Computed values

crystal; space group; case; method; remark; result
RuPdGe2; P4/mmm; -; r²SCAN; -; "ρλ figure of merit for basal-plane transport 12.14 10⁻¹⁶ Ω m²; (ρλ)_c 10.94 10⁻¹⁶ Ω m²"
Na2SrSbF; P4/mmm; -; GGA-PBEsol; doubtful; "mean high-frequency relative permittivity 10.33; direction-averaged n(0) 3.215"
InAl3P2SbAs; Amm2; -; rVV10; -; minimum optical phonon frequency ω_min at the Γ point (imaginary modes negative) 31.34 cm⁻¹
strontium molybdate(VI); C2/c; on the lattice of HgMoO4; DD-PBE0; -; computed bandgap 5.40 eV
Hf2Zr4B3C; C2; -; PET-OMAD-S (machine-learned potential); -; volume per atom 16.3 A^3/atom
Ga5Al2As4Sb3; R3m; -; SevenNet-0 (machine-learned potential); -; E_form -0.27 eV per atom
Hf4Ni4AlGaSb2; I-4; -; SevenNet-l3i5 (machine-learned potential); -; incompressibility 137 GPa
NaCd2AlSe3S; Cm; -; HSE; -; volume per atom 26.8 A^3/atom
V2MoCu; Fm-3m; -; r²SCAN; -; "density 8.055 g/cm^3; ⟨d_NN⟩ 2.596 Å; lattice parameter along the a axis 5.996 Å; ⟨d_NN⟩ (Cu site, 8-fold coordination) 2.596 Å"
La4RuCu; Cmmm; -; HSE; doubtful: it includes the strain energy of another functional's geometry; E_form -0.12 eV per atom
Sr2Ca2SbBiO; I4mm; +1% uniaxial strain along [001]; DD-r2SCANH; -; computed bandgap 1.78 eV
HfNb3Ga2N2; P3m1; -; GGA-PBEsol; -; "C33 276.2 GPa; C44 133.5 GPa; isotropic Poisson ratio (VRH) 0.284; longitudinal acoustic velocity (polycrystalline average) 5.755 km s⁻¹; transverse elastic wave velocity in the polycrystal 3.159 km s⁻¹; Θ_D (elastic) 432.9 K"